Simulation summary

* wz-Al<sub>0.67</sub>Sc<sub>0.33</sub>N with Ge and compensating vacancies on 6.25% and 2.08% of the cation lattice sites, respectively, unstressed, one Al<sub>28</sub>Sc<sub>16</sub>Ge<sub>3</sub>N<sub>48</sub> SQS, uniform polarity inversion across the flat-layer hexagonal state: r2SCAN+rVV10 volume per cation site (at the transition state) 22.07 Å³, c/a ratio (at the transition state) 1.275, calculated band gap (at the transition state) 2.38 eV
* polar orthorhombic (Pca21) ZrO2 with Ge on 6.25% of the cation sites, (001) film at -1% biaxial strain, one quasi-random Zr30Ge2O64 cell, uniform polarization reversal with oxygen crossing the cation planes, through Pbcm: r2SCAN+rVV10 volume per cation site (at the transition state) 32.64 Å³, calculated band gap (at the transition state) 4.08 eV
* antipolar orthorhombic (Pbca) HfO2 with Ce on 9.38% of the cation sites, stress-free, one quasi-random Hf29Ce3O64 cell: r2SCAN+rVV10 volume per cation site 33.64 Å³
* tetragonal (P42/nmc) HfO<sub>2</sub>:Al with Al at a cation-site fraction of 6.25% and compensating V_O at an O-site fraction of 1.56%, in-plane lattice fixed to the polar phase's (001) plane at -3% biaxial strain, most stable orientation of this phase, one Hf<sub>30</sub>Al<sub>2</sub>O<sub>63</sub> special quasirandom structure: r2SCAN+rVV10 (remark: the tetragonal cell is distorted, and is tetragonal only on average) volume per cation site 32.14 Å³, mean in-plane stress (positive if tensile) -10.1 GPa
* monoclinic (P21/c) Hf0.5Zr0.5O2 with Ga on 6.25% of the cation sites and compensating vacancies on 1.56% of the O sites, clamped to the polar phase's (111) plane at -1% biaxial strain, in its own lowest orientation, one quasi-random Hf15Zr15Ga2O63 cell: r2SCAN+rVV10 (remark: the monoclinic phase is strongly distorted) volume per cation site 34.45 Å³, mean in-plane stress (positive if tensile) 0.4 GPa
* wurtzite-type AlN with yttrium substituted on 16.7% of the cation sites, no applied stress, one SQS realization with cell contents Al<sub>40</sub>Y<sub>8</sub>N<sub>48</sub>: r2SCAN+rVV10 volume per cation site 22.84 Å³, c/a ratio 1.574, mean internal parameter u 0.3867
* tetragonal (P42/nmc) ZrO<sub>2</sub>:Sr with Sr at a cation-site fraction of 3.12% and compensating V_O at an O-site fraction of 1.56%, in-plane lattice fixed to the polar phase's (111) plane at 0% biaxial strain, most stable orientation of this phase, one Zr<sub>31</sub>SrO<sub>63</sub> special quasirandom structure: r2SCAN+rVV10 volume per cation site 33.93 Å³, mean in-plane stress (positive if tensile) 0.7 GPa
* t-Hf<sub>0.5</sub>Zr<sub>0.5</sub>O<sub>2</sub> (space group P42/nmc) co-doped with 3.12% La and 3.12% Y on cation sites plus 1.56% compensating V_O per O site, no applied stress, one SQS realization with cell contents Hf<sub>15</sub>Zr<sub>15</sub>LaYO<sub>63</sub>: r2SCAN+rVV10 (remark: the tetragonal cell is distorted, and is tetragonal only on average) volume per cation site 33.80 Å³